First-principles data

formula	space group	case	theory	result	expt.
BaSrNb2O6	Fm-3m	at 5 GPa	r2SCAN meta-GGA	cell length a 8.071 Å; crystal density 6.403 g/cm^3; average nearest-neighbor distance 2.185 Å; minimum first-shell distance around Ba 2.853 Å; maximum first-shell Ba–neighbour separation r$_{max}$ 2.853 Å; volumetric strain -2.491 %	-
Ag$_{2}$BiAsO$_{6}$	C2	ε_[100] = +1.2%, uniaxial	r2SCAN meta-GGA	cell length a 5.444 Å; cell parameter along the b axis 9.100 Å; unit-cell edge length c 6.195 Å; crystal density 7.189 g/cm^3; average nearest-neighbor distance 1.974 Å; minimum first-shell distance around Bi 2.112 Å	-
LiAgGa2Te4	I-4	-	HSE06 hybrid DFT	cell length a 6.366 Å; unit-cell edge length c 12.00 Å; crystal density 5.224 g/cm^3; average nearest-neighbor distance 2.671 Å; minimum first-shell distance around Li 2.750 Å; maximum first-shell Li–neighbour separation r$_{max}$ 2.750 Å	-
ZrS$_{2}$Br$_{2}$	C2/m	-	HSE06+D3	cell length a 6.753 Å; cell parameter along the b axis 12.05 Å; unit-cell edge length c 7.144 Å; crystal density 3.849 g/cm^3; average nearest-neighbor distance 2.415 Å; lattice angle β of the conventional cell 110.7 deg	-
Y$_{2}$H$_{2}$SeS$_{3}$	Pm	ε_[010] = -1.5%, uniaxial	r2SCAN+D3(BJ)	cell length a 5.514 Å; cell parameter along the b axis 3.992 Å; unit-cell edge length c 7.902 Å; crystal density 3.389 g/cm^3; average nearest-neighbor distance 2.049 Å; minimum first-shell distance around Se 2.756 Å	-
B$_{5}$N$_{3}$PAs	Imm2	biaxially strained by +4.5% in the (100) plane	r2SCAN meta-GGA	cell length a 2.830 Å; cell parameter along the b axis 3.006 Å; unit-cell edge length c 21.14 Å; crystal density 3.729 g/cm^3; average nearest-neighbor distance 1.752 Å; minimum first-shell distance around As 1.975 Å	-
fcc Ca	-	ε_[111] = +1.5%, uniaxial	r2SCAN meta-GGA	cell length a 5.587 Å; crystal density 1.527 g/cm^3; average nearest-neighbor distance 3.928 Å; minimum first-shell distance around Ca 3.928 Å; maximum first-shell Ca–neighbour separation r$_{max}$ 3.973 Å; mean transverse strain ε$_{trans}$ -0.206 %	unstrained Ca (Fm-3m): density 1.54 g/cm³ (given as relative density); unstrained Ca (ccp, Fm-3m): a = 5.588 Å (298 K, average of several determinations)
ZnAlPSe	R3m	biaxially strained by +2.4% in the (0001) plane	r2SCAN meta-GGA	cell length a 4.015 Å; unit-cell edge length c 19.08 Å; crystal density 3.783 g/cm^3; average nearest-neighbor distance 2.383 Å; minimum first-shell distance around Zn 2.339 Å; maximum first-shell Zn–neighbour separation r$_{max}$ 2.491 Å	-
ordered Mg$_{0.25}$Hg$_{0.5}$Zn$_{0.25}$Te	P$\bar{4}$m2	-	HSE06 hybrid DFT	cell length a 4.548 Å; unit-cell edge length c 12.87 Å; crystal density 6.248 g/cm^3; average nearest-neighbor distance 2.763 Å	-
ordered Hf$_{0.8}$Zr$_{0.2}$S$_{1.8}$Te$_{0.2}$	P3m1	ε_[11$\bar{2}$0] = -1.5%, uniaxial	r2SCAN+D3(BJ)	cell length a 3.659 Å; unit-cell edge length c 29.98 Å; crystal density 5.887 g/cm^3; average nearest-neighbor distance 2.558 Å; minimum first-shell distance around Te 2.862 Å; maximum first-shell Te–neighbour separation r$_{max}$ 2.872 Å	-
LiAuH2	R-3m	-	r2SCAN meta-GGA	cell length a 3.205 Å; unit-cell edge length c 14.30 Å; crystal density 8.064 g/cm^3; average nearest-neighbor distance 1.731 Å; minimum first-shell distance around H 1.644 Å; maximum first-shell H–neighbour separation r$_{max}$ 1.644 Å	-
intermetallic CaPdAg$_{4}$	F$\bar{4}$3m	biaxially strained by +0.5% in the (111) plane	r2SCAN meta-GGA	cell length a 7.738 Å; crystal density 8.285 g/cm^3; average nearest-neighbor distance 2.877 Å; minimum first-shell distance around Ca 3.204 Å; maximum first-shell Ca–neighbour separation r$_{max}$ 3.357 Å; strain along the (111) plane normal -0.453 %	-